At the TASK level, Ga2SeSi (#33) shows a computed offset of the lowest direct gap above the band gap from the TASK meta-GGA of 0.10 eV.